Computed values

| formula | symmetry | method | bulk modulus [GPa] |
|---|---|---|---|
| LaIr₂SiGe | I2₁2₁2₁ | PET-MAD-S 1.6 (machine-learned potential) | 135 |
| MgPbSSe | P-6m2 | PET-OMat-S (machine-learned potential) | 55 |